DFT results

Mg3LaAl8 in P3, neutral Mg-on-Al antisite (site 1 of 4), 36-atom cell | hybrid DFT (HSE06) | average DOS within approximately ±0.4 eV of the Fermi level: 0.353 states/eV per atom
La2Sr, (110) surface slab, approx. thickness 8 Å, Eu instead of the outermost Sr | DFT (PBEsol) (remark: doubtful) | average DOS within approximately ±0.2 eV of the Fermi level: 1.700 states/eV per atom
SnGe2 in #74, (110) face, 8.0 Å slab, dangling bonds saturated with H | DFT (PBEsol) | ionization potential (IP): 4.78 eV
VAgF6 in #12, (100) face, 11.8 Å thick | DFT (PBEsol) | EA: 6.42 eV
MoTiSi in #157, Hf atom occupying a Ti lattice site, 1 in every 9 substituted | TM | average DOS within approximately ±0.4 eV of the Fermi level: 0.829 states/eV per atom
Na2BaSiSe4 in I-42m, neutral Se-on-Si antisite, 32-atom cell | hybrid DFT (HSE06) | computed maximum bandgap in the neighbourhood of the Fermi energy: 1.750 eV | computed HOMO-LUMO gap: 1.750 eV
Ni5Pd2Fe in #139 | hybrid DFT (HSE06) | magnetic moment: 1.02 μ_B/atom
Mo14WNb in #123 | MS1 | average DOS within approximately ±0.4 eV of the Fermi level: 0.552 states/eV per atom
Ni3Co4 in #176, neutral Ni-on-Co antisite (next to 7 Co and 5 Ni), cell size N_atoms = 28 | DFT (r2SCAN) | average DOS within approximately ±0.4 eV of the Fermi level: 0.904 states/eV per atom | spin polarisation near the Fermi level: -69.00 % | net spin magnetic moment per cell: 36.77 Bohr magnetons | largest single-site spin moment (m_max): 1.953 Bohr magnetons
ZrSnS2Se2 in Pmn21, sheet, 1 layer | DFT (LDA) (remark: doubtful: it includes the strain energy of another functional's geometry) | E_f: -0.84 eV atom⁻¹
AuIrCa in #74 | hybrid DFT (HSE06) | computed band-gap energy: 0.00 eV
ZnMgSe2 in #26 | DFT (r2SCAN) | V/N: 24.5 Å^3/atom